Calculated properties

Task: estimate the DD-PBE0 on HSE06 geometries result for a Ti-on-La substitution (Ti$_{\mathrm{La}}$) in hexagonal La$_2$O$_3$ (charge 0, spin 1/2, about Cs symmetry, nucleus: La with 7 O at 2.34 to 2.73 Å, 3.42 Å from the atom with the most spin, mean of 2 alike).
Answer: net spin on the atom (in its Voronoi cell) 0.001 electrons

Task: estimate the harmonic transition-state theory on optB88-vdW//rev-vdW-DF2 result for MoO$_2$Br$_2$* dissociation to MoO$_2$Br* + Br* on B/Mo(110) with 23.2 B atoms/nm² (surface cell area 1.12 nm²) (remark: the same calculation in rev-vdW-DF2 missed its lab check on clean surfaces' barriers; the saddle has no imaginary mode on a rigid slab; may be too fast, as any rise to the separated fragments isn't counted).
Answer: log10 of the reaction probability per collision from the gas (300 °C) 0.0